Simulation summary

* antiperovskite Sc3AlC: DFT-PBE E_f -0.63 eV per atom
* WTeO6 (P2_1/c): DFT-PBE E_f -1.27 eV per atom
* TlInTe5 (C2): DFT-PBEsol E_f -0.11 eV per atom
* Hf6GaPb (Pm-3): revPBE (remark: doubtful: it includes the strain energy of another functional's geometry) E_f -0.05 eV per atom
* InAl2Sb3 (Imm2): PET-MAD-S 1.6 (machine-learned potential) E_f -0.25 eV per atom
* HfWO4 (P4/mmm): DFT-PBE E_f -2.40 eV per atom
* NbSi5C6 (P3m1): DFT-PBE E_f -0.12 eV per atom
* Au5Ag6Sb3 (P3m1): SevenNet-0 (machine-learned potential) E_f 0.10 eV per atom
* InBNP (P3m1): DFT-PBEsol E_f -0.20 eV per atom
* CaCuCrF6 (P-31c): PBE+U E_f -3.01 eV per atom
* ordered AlP0.5As0.5 (Cm): DFT-r2SCAN E_f -0.69 eV per atom
* MnNiSbI (P3m1): DFT-PBEsol E_f 0.04 eV per atom
* Na2PdAgF6 (Fm-3m): DFT-PBEsol E_f -1.69 eV per atom
* ordered CdSe0.5Te0.5 (R3m): DFT (LDA) E_f -0.43 eV per atom
* Sc3InAlN5 (R3m): DFT-PBEsol (remark: doubtful: it includes the strain energy of another functional's geometry) E_f -1.67 eV per atom
* EuPd2PAs (P4mm): SevenNet-l3i5 (machine-learned potential) E_f -0.86 eV per atom
* VWGe4 (Pmc2_1): DFT (LDA) E_f -0.10 eV per atom
* PbMgSe2 (Cm): DFT (LDA) E_f -0.68 eV per atom
* MnNi6Al (P4/mmm): PET-OMat-S (machine-learned potential) E_f -0.28 eV per atom
* Sr2SnTiO6 (Fm-3m): DFT-PBEsol E_f -2.78 eV per atom
* CdTi4P4S (I4/mmm): DFT-PBEsol E_f -0.63 eV per atom
* Ba2ZrRuO6 (Fm-3m): SCAN (remark: doubtful: it includes the strain energy of another functional's geometry) E_f -2.83 eV per atom
* HfMoO5 (Cm), Cm order with 71% unlike pairs: WC (remark: doubtful: it includes the strain energy of another functional's geometry) E_f -2.62 eV per atom
* ordered CsCl0.5Br0.5 (P4mm): DFT-PBE E_f -1.91 eV per atom